Calculations on the Ti-W compound TiW$_{4}$ [R-3m, no. 166] with r2SCAN yield a V/N of 15.8 Å3/atom.

Calculations on the magnesium mercury cadmium sulfide Mg$_{2}$HgCdS$_{4}$ [I-42m, no. 121] with HSE06 yield a calculated smallest direct gap of 2.62 eV and a calculated E$_{gap}$ with SO coupling of 2.60 eV.

Calculations on the hafnium zirconium oxide Hf$_{3}$ZrO$_{8}$ [I-42m, no. 121] with r2SCAN yield a r2SCAN-BTE phonon thermal conductivity at 300 K, maximised over all directions of 3.29 W m⁻¹ K⁻¹.

With r²SCAN+U, we obtain for Y4NiMn3O12 [P-1] a net spin moment of 0.65 Bohr magnetons per atom.

With r2SCAN, we obtain for the zirconium zinc oxide Zr$_{4}$Zn$_{2}$O [C2/m, no. 12] a density ρ of 6.93 g/cm3, a formation energy ΔE$_{cp}$ relative to the most competing phases of 26 meV per atom and a density of states at the Fermi level of 0.87 per eV per atom.

With r²SCAN+rVV10, we obtain for wurtzite LiCl a net spin moment of 0.00 Bohr magnetons per atom.

With r2SCAN, we obtain for the Rh-Sn compound Rh$_{5}$Sn [Cmmm, no. 65] a net spin moment of 0.00 Bohr magnetons per atom.

Calculations on Pb$_{3}$S$_{2}$Cl$_{2}$ [C2/m, no. 12] with optB86b-vdW yield a net spin moment of 0.00 Bohr magnetons per atom.

Calculations on Sr2BiRhO6 [C2/m] with Meep, on r²SCAN with the gap of HSE06 yield a wire grid polariser extinction ratio (ER) at 248 nm of 10.5 dB and an optical transmittance of the wire grid at a wavelength of 248 nm of 65 %.

Calculations on the sodium gallium vanadium oxide NaGaVO$_{4}$ [P2/c, no. 13] with r²SCAN+U yield a shear modulus of elasticity of 36 GPa and an elastic modulus of 95 GPa.

With r2SCAN, we obtain for the Ho-Pt-In compound HoPtIn [P-62m, no. 189] a formation energy from the elements of -1.15 eV per atom.

With rev-vdW-DF2, we obtain for the rubidium lithium oxide RbLiO [Pnma, no. 62] an ω$_{max}$(Γ) without LO-TO splitting of 675 cm^-1.

Calculations on LuYO2(O2) [Cm] with HSE06 yield a static relative permittivity of 10.8.

With r2SCAN, we obtain for ScTiO [Imma] a V/N of 13.9 Å3/atom.

Calculations on the Ru-Os compound Ru$_{8}$Os [I4/mmm, no. 139] with r2SCAN yield a formation energy from the elements of 0.12 eV per atom.

Calculations on alpha-BeSO$_{4}$ with r2SCAN yield a net spin moment of 0.00 Bohr magnetons per atom.